DFT results

* ZnS in the cubic F-43m structure with 3.12% of the Zn atoms replaced by Ga (8.0×10²⁰ cm⁻³), periodic array of neutral dopants, at the undoped r2SCAN lattice, no spin-orbit coupling: LAK on r2SCAN geometries (remark: not checked against measurements) mean energy of the minority-spin Ga s level in the conduction band (above the valence band edge) 3.51 eV, bottom of the minority-spin Ga s level in the conduction band (above the valence band edge) 3.34 eV, top of the minority-spin Ga s level in the conduction band (above the valence band edge) 3.58 eV, filling of the minority-spin Ga s level in the conduction band 0.0 %, share on Ga of the minority-spin Ga s level in the conduction band 40 %